Computed values

Within DFT-r2SCAN, Co2Pt3Si10 (space group I4/mmm, No. 139) (P = 3 GPa) is found to have a mean atomic volume of 14.2 Å³/atom.
HfZr3WC5 (space group R3m, No. 160) was studied in DFT-PBEsol, where its mean atomic volume equals 12.0 Å³/atom.
Within MACE-MPA-0 (machine-learned potential), Hf2MoVO8 (space group Cmm2, No. 35) is found to have a mean atomic volume of 12.1 Å³/atom.
Within PET-OMat-S (machine-learned potential), MoFeNi (space group P3m1) is found to have a mean atomic volume of 12.9 Å³/atom.
VNbO4 (space group Cmmm, No. 65) (P = 4 GPa) was studied in PET-OMat-S (machine-learned potential), where its mean atomic volume equals 11.4 Å³/atom.
Within PET-OMat-S (machine-learned potential), Fe2PBr (space group R-3m) (at 9 GPa) is found to have a mean atomic volume of 14.2 Å³/atom.
HfAl (space group P-6m2) (-1% uniaxial strain along [1-100]) was studied in PET-OMat-S (machine-learned potential), where its mean atomic volume equals 19.6 Å³/atom.
InAg3O2 (space group Cmme, No. 67) (P = 4 GPa) was studied in DFT-PBEsol, where its mean atomic volume equals 16.2 Å³/atom.